{"formula": "InSc7S5", "sg": "Cmcm, No. 63", "xc": "r2SCAN", "remark": "metallic, and in good metals electrons carry most of the heat", "ratio of bulk to shear moduli (K/G)": 1.85, "longitudinal wave velocity [km s⁻¹]": 6.44, "transverse speed of sound [km s⁻¹]": 3.61, "average speed of sound [km s⁻¹]": 4.02, "TD [K]": 447, "minimum lattice thermal conductivity κ_min [W/m-K]": 1.1}
{"formula": "LaAcCuO4", "sg": "I4mm", "xc": "HSE06", "theoretical electronic band gap [eV]": 3.00}
{"formula": "Zr2YbH7", "sg": "I4mm, No. 107", "xc": "r2SCAN", "ε2^inter(0.5 eV)": 58, "ε2^inter(0.75 eV)": 34, "ε2^inter(1 eV)": 21, "ε2^inter(1.25 eV)": 20, "ε2^inter(1.5 eV)": 15, "ε2^inter(2 eV)": 10}
{"formula": "CsNiVBr6", "sg": "C2", "xc": "r2SCAN+U+rVV10 shifted to the HSE06 gap", "theoretical onset–gap separation (E_onset − E_gap) [eV]": 0.10, "direct absorption onset at α = 10 μm⁻¹ [eV]": 4.37, "direct contribution to the absorption coefficient at 589 nm [per μm]": 0.00, "ideal solar conversion efficiency of a 0.5 micron thick PV cell without phonon-assisted absorption [%]": 7.5}
{"formula": "C5A3 (Al6Ca5O14)", "xc": "r2SCAN", "⟨q_Bader⟩(Ca) [e]": 1.60, "⟨q_Bader⟩(Al) [e]": 2.55, "⟨q_Bader⟩(O) [e]": -1.67}
{"formula": "InMnBi2O6", "sg": "P1, No. 1", "xc": "r2SCAN+U", "rate of change of the band gap with pressure [meV/GPa]": -34.6, "theoretical hydrostatic deformation potential of the gap (dE_g/dlnV) [eV]": 2.85, "theoretical volume deformation potential of the minimum direct band gap [eV]": 1.79, "logarithmic derivative of the magnetic moment with respect to volume": 0.13, "bulk modulus (K) [GPa]": 82.4}
{"formula": "Ga5CoY", "sg": "P4/mmm, No. 123", "xc": "r2SCAN", "bulk modulus K [GPa]": 96}
{"formula": "Hg3TiO2F6", "sg": "R-3m", "xc": "HSE06", "theoretical electronic band gap [eV]": 2.56}
{"formula": "IrCl4F6", "sg": "P21/c", "xc": "r2SCAN+rVV10", "⟨V_Bader⟩(Ir) [Å³]": 10.2, "⟨V_Bader⟩(Cl) [Å³]": 25.7, "⟨V_Bader⟩(F) [Å³]": 14.4}
{"formula": "AmCl3·6H2O", "sg": "P2/c, No. 13", "xc": "r2SCAN+rVV10", "⟨q_Bader⟩(Am) [e]": 2.24, "⟨q_Bader⟩(O) [e]": -1.24, "⟨q_Bader⟩(H) [e]": 0.62, "⟨q_Bader⟩(Cl) [e]": -0.73}
{"formula": "ZnRuLa3", "sg": "P-1, No. 2", "xc": "r2SCAN", "NN Zn–Zn separation [Å]": 2.66, "dNN(La–Ru) [Å]": 2.72}
{"formula": "InGeF3", "sg": "P2_1/m, No. 11", "xc": "r2SCAN+rVV10", "single-crystal elastic constant C44 [GPa]": 0.1, "single-crystal elastic constant C55 [GPa]": 7.9, "single-crystal elastic constant C66 [GPa]": 16.4, "single-crystal elastic constant C15 [GPa]": -1.0, "single-crystal elastic constant C25 [GPa]": -0.6, "single-crystal elastic constant C35 [GPa]": 2.5}
{"formula": "Al3Ag", "sg": "P2/c, No. 13", "xc": "r2SCAN", "ε2^inter(0.5 eV)": 146, "ε2^inter(0.75 eV)": 86, "ε2^inter(1 eV)": 51, "ε2^inter(1.25 eV)": 35, "ε2^inter(1.5 eV)": 29, "ε2^inter(2 eV)": 26}
{"formula": "Cu2Mg2CaGe2", "sg": "R-3m, No. 166", "xc": "r2SCAN", "450 nm reflectance [%]": 53, "550 nm reflectance [%]": 45, "633 nm reflectance [%]": 44, "650 nm reflectance [%]": 44}
{"formula": "AlNaH3", "sg": "Imm2, No. 44", "xc": "r2SCAN", "electron effective mass along the b axis [mₑ]": 0.44, "electron effective mass along a [mₑ]": 0.61, "conduction-band effective mass along c [mₑ]": 0.78}
{"formula": "BaTh2NpN5", "sg": "Immm", "xc": "r2SCAN", "splitting between the top valence band and the next same-spin band [eV]": 1.12}
{"formula": "Pd2RhTe6", "sg": "C2/m", "xc": "r2SCAN+rVV10", "ε2^inter(3 eV)": 10, "ε2^inter(5 eV)": 4.9}
{"formula": "Ir3TiB4", "sg": "P6_3/m, No. 176", "xc": "r2SCAN", "electronic density of states N(EF) with SO coupling [per eV per atom]": 0.44, "E_coh (SOC) [eV per atom]": 6.56}
{"formula": "Hg2BaLiF8", "sg": "P-1, No. 2", "xc": "HSE06", "theoretical electronic band gap [eV]": 0.00}
{"formula": "Ti4Ni3SrO12", "sg": "Im-3, No. 204", "xc": "r2SCAN+U", "n(Ni 3d) per atom summed over filled states": 8.2, "band center ε_3d − E_VBM of occupied Ni states [eV]": -3.31, "n(Ti 3d) per atom summed over filled states": 1.9, "band center ε_3d − E_VBM of occupied Ti states [eV]": -3.80, "n(O 2p) per atom summed over filled states": 5.0, "band center ε_2p − E_VBM of occupied O states [eV]": -3.02}
{"formula": "Cd3TeS2", "sg": "Fdd2, No. 43", "xc": "r2SCAN+rVV10", "⟨V_Bader⟩(Cd) [Å³]": 21.7, "⟨V_Bader⟩(Te) [Å³]": 42.1, "⟨V_Bader⟩(S) [Å³]": 29.9}
{"formula": "ZnAgF3", "sg": "R-3c, No. 167", "xc": "r2SCAN", "principal EFG component Vzz at the F site [×10²¹ V/m²]": 6.81, "quadrupole asymmetry parameter for fluorine": 0.41}
{"formula": "AgCu3Sc4", "sg": "Pmmm, No. 47", "xc": "r2SCAN", "wavelength of the dip in reflectivity [nm]": 480, "reflectance at the dip [%]": 28}
{"formula": "LaMg4Ag2", "sg": "P42/mnm", "xc": "r2SCAN", "wavelength of the dip in reflectivity [nm]": 740, "reflectance at the dip [%]": 68}
{"formula": "chalcopyrite BeSiN2", "xc": "r2SCAN", "bulk modulus K [GPa]": 238}
{"formula": "SbAs3", "sg": "R-3m, No. 166", "xc": "r2SCAN+rVV10", "single-crystal elastic constant C11 [GPa]": 100, "single-crystal elastic constant C12 [GPa]": 25.5, "single-crystal elastic constant C13 [GPa]": 33.7, "single-crystal elastic constant C33 [GPa]": 31.9, "single-crystal elastic constant C44 [GPa]": 33.5, "single-crystal elastic constant C14 [GPa]": 21.7}
{"formula": "Ga5IrCo4", "sg": "P4/mmm, No. 123", "case": "Ir-193 Mossbauer data", "xc": "r2SCAN", "Ir isomer shift δ (vs. Ir metal) [mm/s]": -1.03}
{"formula": "In4Pd2Sc5", "sg": "Pbam, No. 55", "xc": "r2SCAN", "⟨q_Bader⟩(Sc) [e]": 1.46, "⟨q_Bader⟩(Pd) [e]": -1.65, "⟨q_Bader⟩(In) [e]": -1.00}
{"formula": "GdY2Mg3ZnTl2", "sg": "Amm2", "xc": "r2SCAN", "net magnetic moment μ [μB per atom]": 0.00}
{"formula": "C6H9BrN4O", "sg": "P-1, No. 2", "xc": "r2SCAN+rVV10", "E_hull [meV/atom]": 219, "crystal binding energy relative to isolated atoms [eV per atom]": 4.52, "calculated density [g/cc]": 1.79}
{"formula": "YbSeO3Cl", "sg": "Pnma, No. 62", "xc": "r2SCAN", "E_hull [meV/atom]": 0.0, "crystal binding energy relative to isolated atoms [eV per atom]": 4.41, "calculated density [g/cc]": 5.18, "E_form (SOC) [eV per atom]": -2.036}
{"formula": "ZrCoH3", "sg": "Cmcm", "xc": "r2SCAN", "principal EFG component Vzz at the Zr site [×10²¹ V/m²]": -3.45, "quadrupole asymmetry parameter for zirconium": 0.58, "magnitude of CQ(Zr) [MHz]": 14.7, "highest nuclear quadrupole resonance frequency of zirconium [MHz]": 4.16, "principal EFG component Vzz at the Co site [×10²¹ V/m²]": 6.21, "quadrupole asymmetry parameter for cobalt": 0.40}